{"formula": "Al2BP3", "case": "(100) film, about 7 Å thick (on the ordered crystal's own axes), with Sb for the outermost P", "xc": "HISS", "CBM depth below vacuum [eV]": 4.57}